Computed values

Cu2Ni (C2/m, monoclinic) | optB88-vdW | V/N: 11.5 A^3/atom
F6Ra2Zn (P-3m1, trigonal) | r²SCAN+D3(BJ)-ATM (remark: doubtful) | m_h* (harmonic average over directions): 3.829 m_0
AuNiTe (F-43m, cubic) | PBEsol | V/N: 18.5 A^3/atom
fluorine (F) (I4/m, tetragonal), under an applied pressure of 1 GPa | PET-OMat-S+D3(BJ) (machine-learned potential) | lowest zone-center optical phonon frequency (negative if imaginary): -30.28 cm^-1
Ag2ZnSn (I-4m2) | HSE03 | theoretical band gap E_g: 0.00 eV
AgC2Cu2LiY4 (I4/mmm, tetragonal) | HSE06 | theoretical band gap E_g: 0.00 eV
Cu2In (C2/c, monoclinic), (010) biaxial strain, ε = +2.4% | r2SCAN | maximum distance from In to its first-shell neighbors: 2.961 Å | perpendicular strain ε_⊥ along the (010) normal: -2.533 %
Cr3Nb (Immm, orthorhombic), using the VCr3 cell parameters | PBEsol | lowest zone-center optical phonon frequency (negative if imaginary): 232.2 cm^-1